Simulation summary

Task: estimate the r²SCAN result for the (10-1) surface of Na3GaF6 (P21/c) (ending in F over F, F and Na).
Answer: specific surface energy 0.70 J m-2

Q: What does r2SCAN+rVV10 give for the (11-1) facet of Tl₂Se₃ (thallium(III) selenide) (C2/c) (terminated by Tl over Tl and Se)?
A: The specific surface energy is 0.27 J m-2.

Task: estimate the r2SCAN+rVV10 result for the (100) facet of TaAu₃Te₄ (P-43m) (terminated by a half-occupied layer of Au over 2 Te).
Answer: specific surface energy 0.44 J m-2

Task: estimate the r2SCAN+rVV10 result for the (110) facet of CrBa₅N₅ (C2/m) (terminated by N over Ba and Ba).
Answer: specific surface energy 0.78 J m-2

Q: What does r²SCAN give for the (110) surface of TmCr4Al8 (I4/mmm) (ending in half a plane of Cr over 2 Al)?
A: The specific surface energy is 1.78 J m-2.

Task: estimate the r2SCAN+rVV10 result for the (110) facet of CuN₃ (copper(I) azide) (I4₁/amd) (terminated by N over CuN).
Answer: specific surface energy 0.21 J m-2

Q: What does r2SCAN+rVV10 give for the (100) facet of rock-salt lanthanum monoselenide (terminated by LaSe over LaSe)?
A: The specific surface energy is 0.70 J m-2.

Q: What does r²SCAN give for the (100) facet of triclinic CaGe₂O₅ (terminated by O over Ca)?
A: The specific surface energy is 1.07 J m-2.

Task: estimate the r²SCAN result for the (110) surface of ZnB2O4 (C2/c) (ending in O over B).
Answer: specific surface energy 0.56 J m-2

Task: estimate the r²SCAN result for the (001) facet of TaLi₅O₅ (C2/m) (terminated by a half-occupied layer of Li over Li and O).
Answer: specific surface energy 0.79 J m-2

Q: What does r2SCAN+U give for the (010) facet of purpurite (manganic phosphate) (terminated by O over MnPO₂)?
A: The specific surface energy is 0.38 J m-2.

Task: estimate the r²SCAN result for the (111) facet of B2 zirconium cobalt (terminated by a half-occupied layer of Zr over Co).
Answer: specific surface energy 2.33 J m-2